First-principles data

At the r2SCAN+SOC level, FeBaGe3 (I4mm, No. 107) shows an orbital magnetic moment of iron with spins along the a axis of 0.085 Bohr magnetons.
At the r2SCAN+SOC level, Fe8Cr (I4/mmm, No. 139) shows a Cr orbital magnetic moment (spin quantization axis along c) of -0.020 Bohr magnetons and an orbital magnetic moment of chromium with spins along the a axis of -0.018 Bohr magnetons.
At the r2SCAN+SOC level, Pt9Pd2Cr (P4/mmm, No. 123) shows a Pd orbital magnetic moment (spin quantization axis along c) of -0.011 Bohr magnetons and an orbital magnetic moment of palladium with spins along the a axis of -0.016 Bohr magnetons.
According to r2SCAN+SOC, Al7Fe5La (Imm2, No. 44) has a La orbital magnetic moment (spin quantization axis along c) of -0.006 Bohr magnetons and an orbital magnetic moment of lanthanum with spins along the a axis of -0.014 Bohr magnetons.
At the r2SCAN+SOC level, Rh3Ni3Mn2 (Pmmm, No. 47) shows a Mn orbital moment for magnetization along the b axis of 0.026 Bohr magnetons and an orbital magnetic moment of manganese with spins along the a axis of 0.021 Bohr magnetons.
At the r2SCAN+SOC level, Pd12VZr3 (P4/mmm, No. 123) shows a V orbital magnetic moment (spin quantization axis along c) of -0.023 Bohr magnetons and an orbital magnetic moment of vanadium with spins along the a axis of -0.015 Bohr magnetons.
According to r2SCAN+SOC, CaFeF6 (P-1) has an iron orbital moment m_orb for the [0.32 1 −0.67] spin direction of -0.006 Bohr magnetons and an iron orbital moment m_orb for the [1 −0.63 −0.60] spin direction of 0.002 Bohr magnetons.
According to r2SCAN+SOC, paraelectric hexagonal YMnO3 (P63/mmc) has a Mn orbital magnetic moment (spin quantization axis along c) of 0.004 Bohr magnetons and an orbital magnetic moment of manganese with spins along the a axis of -0.016 Bohr magnetons.